First-principles data

- Sr2Ag4BiSb3 in P-4m2: BEEF-vdW average DOS within approximately ±0.4 eV of the Fermi level 0.266 states/eV per atom
- FeSi2 in Cmce, Ir substituting for Si (site 2 of 2), 1 in 16: DFT (r2SCAN) (remark: doubtful) substitution energy E_sub 2.07 eV
- NiCuSn2 in Pmma, Li_Ni defect, 1 in 8: GAM average DOS within approximately ±0.4 eV of the Fermi level 0.457 states/eV per atom
- Ir2Zn2B in P4/mbm, (100) facet, 11.3 Å film: PET-OMat-S (machine-learned potential) specific surface energy 2.20 J/m2
- Hf2TiNi in P4/mmm: PET-OMat-S (machine-learned potential) K_0 121 GPa
- Mg2IrAl3 in P6_3/mmc, (10-10) facet, 4.5 Å film: r2SCAN+D3(BJ)-ATM electron work function 3.88 eV
- TiMnCoSn in F-43m, Mo_Mn defect, 1 in 8: MACE-MPA-0 (machine-learned potential) substitution energy E_sub 0.92 eV
- V5Ni in Cmmm, (010) facet, 6.0 Å film: DFT (r2SCAN) mean nearest-neighbor separation 2.459 Å, film thickness (nucleus to nucleus) 3.921 Å, shortest nearest-neighbor distance 2.457 Å
- Ta2WMoO11 in R3m, sheet, 2 layers: HISS electron effective mass 0.60 m_e
- Cs3KAg2As2 in Pm: DD-PBE0 calculated energy gap 1.75 eV
- YSnSe2O in Cmme, Lu_Y defect, 1 in 6: r2SCAN+D3(BJ) (remark: doubtful: it includes the strain energy of another functional's geometry) substitution energy E_sub 0.32 eV
- CsNaSb in I4/mmm: PET-MAD-S 1.6 (machine-learned potential) VRH shear modulus G 8.96 GPa, polycrystalline Young's modulus (Hill) 21.70 GPa, stiffness matrix element C11 34.26 GPa, stiffness matrix element C12 -1.00 GPa, stiffness matrix element C13 4.41 GPa, stiffness matrix element C33 28.53 GPa